double perovskite Ba2NiMoO6, temperature: 300 by Boltzmann equation in PET-OMat, on a structure that the potential relaxed and DFT didn't -> average phonon linewidth-to-frequency ratio at room temperature from the Boltzmann transport equation with a machine-learned interatomic potential 1.67 %, wave-like tunneling fraction of κL at room temperature from the Boltzmann transport equation with a machine learning potential 5.01 %, τ_4ph⁻¹/τ_tot⁻¹ for heat-carrying phonons at room temperature (machine-learned potential, Boltzmann equation) 7.6 %, phonon MFP at 50% of cumulative κL at room temperature from the Boltzmann transport equation with an MLIP 24.5 nm
Tm2C2Te (No. 15), temperature: 300 by Boltzmann equation in PET-OMat, on a structure that the potential relaxed and DFT didn't -> average phonon linewidth-to-frequency ratio at room temperature from the Boltzmann transport equation with a machine-learned interatomic potential 3.92 %, wave-like tunneling fraction of κL at room temperature from the Boltzmann transport equation with a machine learning potential 10.18 %, τ_4ph⁻¹/τ_tot⁻¹ for heat-carrying phonons at room temperature (machine-learned potential, Boltzmann equation) 13.0 %, phonon MFP at 50% of cumulative κL at room temperature from the Boltzmann transport equation with an MLIP 8.0 nm
lutetium titanate (Lu2Ti2O7) (No. 227), temperature: 300 by Boltzmann equation in PET-MAD, on a structure that the potential relaxed and DFT didn't -> average phonon linewidth-to-frequency ratio at room temperature from the Boltzmann transport equation with a machine-learned interatomic potential 14.35 %
HgIn2GeAs4 (No. 121), temperature: 300, grain: 20 by Boltzmann equation in PET-MAD, on a structure that the potential relaxed and DFT didn't -> average phonon linewidth-to-frequency ratio at room temperature from the Boltzmann transport equation with a machine-learned interatomic potential 1.30 %, wave-like tunneling fraction of κL at room temperature from the Boltzmann transport equation with a machine learning potential 1.64 %, τ_4ph⁻¹/τ_tot⁻¹ for heat-carrying phonons at room temperature (machine-learned potential, Boltzmann equation) 16.4 %, phonon MFP at 50% of cumulative κL at room temperature from the Boltzmann transport equation with an MLIP 163.9 nm
cobalt thiogallate (CoGa2S4) (No. 82), temperature: 300, grain: 50 by Boltzmann equation in PET-OMat, on a structure that the potential relaxed and DFT didn't -> average phonon linewidth-to-frequency ratio at room temperature from the Boltzmann transport equation with a machine-learned interatomic potential 0.80 %, wave-like tunneling fraction of κL at room temperature from the Boltzmann transport equation with a machine learning potential 0.56 %, τ_4ph⁻¹/τ_tot⁻¹ for heat-carrying phonons at room temperature (machine-learned potential, Boltzmann equation) 6.5 %, phonon MFP at 50% of cumulative κL at room temperature from the Boltzmann transport equation with an MLIP 132.1 nm
α-iron(III) fluoride, temperature: 300 by Boltzmann equation in PET-OMat, on a structure that the potential relaxed and DFT didn't -> average phonon linewidth-to-frequency ratio at room temperature from the Boltzmann transport equation with a machine-learned interatomic potential 2.72 %, wave-like tunneling fraction of κL at room temperature from the Boltzmann transport equation with a machine learning potential 8.12 %, τ_4ph⁻¹/τ_tot⁻¹ for heat-carrying phonons at room temperature (machine-learned potential, Boltzmann equation) 12.8 %, phonon MFP at 50% of cumulative κL at room temperature from the Boltzmann transport equation with an MLIP 8.9 nm
Ca2V3O8 (No. 12), temperature: 300 by Boltzmann equation in PET-OMat, on a structure that the potential relaxed and DFT didn't -> average phonon linewidth-to-frequency ratio at room temperature from the Boltzmann transport equation with a machine-learned interatomic potential 2.91 %, wave-like tunneling fraction of κL at room temperature from the Boltzmann transport equation with a machine learning potential 8.33 %, τ_4ph⁻¹/τ_tot⁻¹ for heat-carrying phonons at room temperature (machine-learned potential, Boltzmann equation) 5.2 %, phonon MFP at 50% of cumulative κL at room temperature from the Boltzmann transport equation with an MLIP 33.9 nm
AgZn2InPo4 (No. 121), temperature: 300 by Boltzmann equation in PET-MAD, on a structure that the potential relaxed and DFT didn't -> average phonon linewidth-to-frequency ratio at room temperature from the Boltzmann transport equation with a machine-learned interatomic potential 1.40 %, wave-like tunneling fraction of κL at room temperature from the Boltzmann transport equation with a machine learning potential 1.00 %, τ_4ph⁻¹/τ_tot⁻¹ for heat-carrying phonons at room temperature (machine-learned potential, Boltzmann equation) 22.0 %, phonon MFP at 50% of cumulative κL at room temperature from the Boltzmann transport equation with an MLIP 128.1 nm
Sc4Ga2O (I4/mmm), temperature: 300 by Boltzmann equation in PET-OMat, on a structure that the potential relaxed and DFT didn't -> average phonon linewidth-to-frequency ratio at room temperature from the Boltzmann transport equation with a machine-learned interatomic potential 1.48 %, wave-like tunneling fraction of κL at room temperature from the Boltzmann transport equation with a machine learning potential 3.19 %, τ_4ph⁻¹/τ_tot⁻¹ for heat-carrying phonons at room temperature (machine-learned potential, Boltzmann equation) 12.9 %, phonon MFP at 50% of cumulative κL at room temperature from the Boltzmann transport equation with an MLIP 15.6 nm
sodium gallium hydride (NaGaH4) (No. 63), temperature: 300 by Boltzmann equation in PET-OMat, on a structure that the potential relaxed and DFT didn't -> average phonon linewidth-to-frequency ratio at room temperature from the Boltzmann transport equation with a machine-learned interatomic potential 17.60 %
PbGa2S4 (No. 125), temperature: 300 by Boltzmann equation in PET-MAD, on a structure that the potential relaxed and DFT didn't -> average phonon linewidth-to-frequency ratio at room temperature from the Boltzmann transport equation with a machine-learned interatomic potential 8.63 %
alpha-manganese molybdate (No. 12), temperature: 300 by Boltzmann equation in PET-OMat, on a structure that the potential relaxed and DFT didn't -> average phonon linewidth-to-frequency ratio at room temperature from the Boltzmann transport equation with a machine-learned interatomic potential 7.40 %, wave-like tunneling fraction of κL at room temperature from the Boltzmann transport equation with a machine learning potential 37.00 %, τ_4ph⁻¹/τ_tot⁻¹ for heat-carrying phonons at room temperature (machine-learned potential, Boltzmann equation) 27.0 %, phonon MFP at 50% of cumulative κL at room temperature from the Boltzmann transport equation with an MLIP 6.6 nm
CrP2O7 (P21), temperature: 300 by Boltzmann equation in PET-OMat, on a structure that the potential relaxed and DFT didn't -> average phonon linewidth-to-frequency ratio at room temperature from the Boltzmann transport equation with a machine-learned interatomic potential 2.00 %, wave-like tunneling fraction of κL at room temperature from the Boltzmann transport equation with a machine learning potential 10.83 %, τ_4ph⁻¹/τ_tot⁻¹ for heat-carrying phonons at room temperature (machine-learned potential, Boltzmann equation) 18.4 %, phonon MFP at 50% of cumulative κL at room temperature from the Boltzmann transport equation with an MLIP 12.5 nm
PbVO3 (P4mm), temperature: 300 by Boltzmann equation in PET-OMat, on a structure that the potential relaxed and DFT didn't -> average phonon linewidth-to-frequency ratio at room temperature from the Boltzmann transport equation with a machine-learned interatomic potential 2.59 %, wave-like tunneling fraction of κL at room temperature from the Boltzmann transport equation with a machine learning potential 3.22 %, τ_4ph⁻¹/τ_tot⁻¹ for heat-carrying phonons at room temperature (machine-learned potential, Boltzmann equation) 11.4 %, phonon MFP at 50% of cumulative κL at room temperature from the Boltzmann transport equation with an MLIP 41.4 nm
AgCdInPo3 (No. 8), temperature: 300 by Boltzmann equation in PET-MAD, on a structure that the potential relaxed and DFT didn't -> average phonon linewidth-to-frequency ratio at room temperature from the Boltzmann transport equation with a machine-learned interatomic potential 3.01 %, wave-like tunneling fraction of κL at room temperature from the Boltzmann transport equation with a machine learning potential 2.67 %, τ_4ph⁻¹/τ_tot⁻¹ for heat-carrying phonons at room temperature (machine-learned potential, Boltzmann equation) 33.5 %, phonon MFP at 50% of cumulative κL at room temperature from the Boltzmann transport equation with an MLIP 52.4 nm
Ca2BN (No. 12), temperature: 300 by Boltzmann equation in PET-MAD, on a structure that the potential relaxed and DFT didn't -> average phonon linewidth-to-frequency ratio at room temperature from the Boltzmann transport equation with a machine-learned interatomic potential 1.51 %, wave-like tunneling fraction of κL at room temperature from the Boltzmann transport equation with a machine learning potential 1.88 %, τ_4ph⁻¹/τ_tot⁻¹ for heat-carrying phonons at room temperature (machine-learned potential, Boltzmann equation) 7.9 %, phonon MFP at 50% of cumulative κL at room temperature from the Boltzmann transport equation with an MLIP 30.1 nm
BeCr2O4 (Pnma), temperature: 300 by Boltzmann equation in PET-OMat, on a structure that the potential relaxed and DFT didn't -> average phonon linewidth-to-frequency ratio at room temperature from the Boltzmann transport equation with a machine-learned interatomic potential 0.41 %, wave-like tunneling fraction of κL at room temperature from the Boltzmann transport equation with a machine learning potential 0.78 %, τ_4ph⁻¹/τ_tot⁻¹ for heat-carrying phonons at room temperature (machine-learned potential, Boltzmann equation) 1.6 %, phonon MFP at 50% of cumulative κL at room temperature from the Boltzmann transport equation with an MLIP 112.7 nm
Cu2NiTeO6 (No. 24), temperature: 300, grain: 20 by Boltzmann equation in PET-OMat, on a structure that the potential relaxed and DFT didn't -> average phonon linewidth-to-frequency ratio at room temperature from the Boltzmann transport equation with a machine-learned interatomic potential 7.04 %, wave-like tunneling fraction of κL at room temperature from the Boltzmann transport equation with a machine learning potential 47.21 %, τ_4ph⁻¹/τ_tot⁻¹ for heat-carrying phonons at room temperature (machine-learned potential, Boltzmann equation) 13.4 %, phonon MFP at 50% of cumulative κL at room temperature from the Boltzmann transport equation with an MLIP 22.0 nm
TiV2O4 (Fd-3m), temperature: 300 by Boltzmann equation in PET-OMat, on a structure that the potential relaxed and DFT didn't -> average phonon linewidth-to-frequency ratio at room temperature from the Boltzmann transport equation with a machine-learned interatomic potential 0.76 %, wave-like tunneling fraction of κL at room temperature from the Boltzmann transport equation with a machine learning potential 2.44 %, τ_4ph⁻¹/τ_tot⁻¹ for heat-carrying phonons at room temperature (machine-learned potential, Boltzmann equation) 3.9 %, phonon MFP at 50% of cumulative κL at room temperature from the Boltzmann transport equation with an MLIP 60.5 nm
monoclinic lithium stannate (No. 15), temperature: 300 by Boltzmann equation in PET-MAD, on a structure that the potential relaxed and DFT didn't -> average phonon linewidth-to-frequency ratio at room temperature from the Boltzmann transport equation with a machine-learned interatomic potential 8.20 %
Hg2SnSiAs4 (No. 82), temperature: 300 by Boltzmann equation in PET-MAD, on a structure that the potential relaxed and DFT didn't -> average phonon linewidth-to-frequency ratio at room temperature from the Boltzmann transport equation with a machine-learned interatomic potential 2.05 %, wave-like tunneling fraction of κL at room temperature from the Boltzmann transport equation with a machine learning potential 2.85 %, τ_4ph⁻¹/τ_tot⁻¹ for heat-carrying phonons at room temperature (machine-learned potential, Boltzmann equation) 21.6 %, phonon MFP at 50% of cumulative κL at room temperature from the Boltzmann transport equation with an MLIP 87.8 nm
TlAgCdTe3 (Cm), temperature: 300 by Boltzmann equation in PET-OMat, on a structure that the potential relaxed and DFT didn't -> average phonon linewidth-to-frequency ratio at room temperature from the Boltzmann transport equation with a machine-learned interatomic potential 4.58 %, wave-like tunneling fraction of κL at room temperature from the Boltzmann transport equation with a machine learning potential 4.12 %, τ_4ph⁻¹/τ_tot⁻¹ for heat-carrying phonons at room temperature (machine-learned potential, Boltzmann equation) 28.1 %, phonon MFP at 50% of cumulative κL at room temperature from the Boltzmann transport equation with an MLIP 83.5 nm
Cu2GaS3 (Cc), temperature: 300 by Boltzmann equation in PET-MAD, on a structure that the potential relaxed and DFT didn't -> average phonon linewidth-to-frequency ratio at room temperature from the Boltzmann transport equation with a machine-learned interatomic potential 2.29 %, τ_4ph⁻¹/τ_tot⁻¹ for heat-carrying phonons at room temperature (machine-learned potential, Boltzmann equation) 17.3 %, phonon MFP at 50% of cumulative κL at room temperature from the Boltzmann transport equation with an MLIP 186.2 nm
barium metasilicate (BaSiO3) (No. 166), temperature: 300 by Boltzmann equation in PET-MAD, on a structure that the potential relaxed and DFT didn't -> average phonon linewidth-to-frequency ratio at room temperature from the Boltzmann transport equation with a machine-learned interatomic potential 9.45 %